DFT results

With PBEsol, we obtain for LiGeBiSe<sub>3</sub> (Pm) an energy relative to the P3m1 ordering with 33% unlike pairs of 18.27 meV atom⁻¹.